Computed values

- bare Ru(0001) slab, reaction Hf(NEtMe)4 → C12H31HfN4* + H* (by C-H scission; Hf(NEtMe)4 = tetrakis(ethylmethylamido)hafnium) at a full inhibitor layer of butanal (bound by butanal → C4H7O* + ½ H2; 3.8 per nm²), slab cell with a surface area of 1.57 nm²: r²SCAN+rVV10 (remark: an unconfirmed saddle; the inhibitors move aside, over an unknown barrier) transition-state Bader charge of the reacting Ru atom 0.12 e, transition-state Bader charge of the reacting C atom -0.19 e, transition-state Bader charge of the reacting H atom -0.02 e